Simulation summary

compound  symmetry  theory  total magnetic moment per atom [Bohr magnetons per atom]
HfVSe3Te  P3m1  r2SCAN+rVV10  0.20